Calculated properties

MoRu₃ (space group P6₃/mmc, hexagonal); r²SCAN; shear modulus 172 GPa; Young's modulus 439 GPa
YNiPb (space group P63mc); r²SCAN; bulk modulus 84 GPa
Sc₂OsCd (1 0 0) (space group Fm3̄m, cubic); r²SCAN; surface energy 1.40 J/m2
PbCuAsO₄ (1 1 1) (space group P1̄, triclinic); r²SCAN; surface energy 0.34 J/m2
La₂Al₂Sn (2 1 1) (space group P4/mbm, tetragonal); r²SCAN; surface energy 0.91 J/m2
YSBr (space group Pmmn, orthorhombic); HSE; theoretical band gap 3.88 eV
Au₂HfAl (space group Fm3̄m, cubic); the RPA on the rivals' mixture (on r²SCAN's orbitals); energy above the rivals' mixture by the RPA 42 meV per atom
Li₈Cd (1 1 0) (space group I4/mmm, tetragonal); r²SCAN; surface energy 0.48 J/m2
Li₂FeW₂O₈ (space group P1̄, triclinic); r²SCAN+rVV10; volume 10.4 Å³/atom
MgZr₄O₉ (space group C2/m, monoclinic); r²SCAN; density 5.36 g/cm³; energy above competing phases 64 meV/atom; cohesive energy 7.14 eV/atom
Pd₂CuH₂ (1 0 3) (space group I4/mmm, tetragonal); r²SCAN (remark: on the second side of (103), nearest to Pd); barrier to splitting adsorbed H2 in r2SCAN 0.16 eV
Y₄Mg₃Co₂ (0 0 1) (space group P2/m, monoclinic); r²SCAN+rVV10; work function 3.47 eV
Rb5O2 (space group C2/c); r²SCAN+rVV10 (remark: with most of the surface rearranged); elongation of the equilibrium shape 1.17; flatness of the equilibrium shape 1.06; mean surface energy of the equilibrium shape 0.13 J/m²; formation energy of a 5 nm particle -0.862 eV per atom
zinc blende BeTe, carriers: electrons; HSE06 with spin-orbit coupling where it matters, over all directions; mean electron effective mass 0.37 m_e
Mo₂SeS₃ (0001) (space group P3m1, trigonal); HSE06, as a correction to r²SCAN+rVV10 (remark: edges about 0.4 eV higher on a face of like energy); ionisation energy by HSE06 5.54 eV; electron affinity by HSE06 4.40 eV
Nd₂TeS₂ (space group P3̄m1, trigonal); r²SCAN; shear modulus 24 GPa; Young's modulus 65 GPa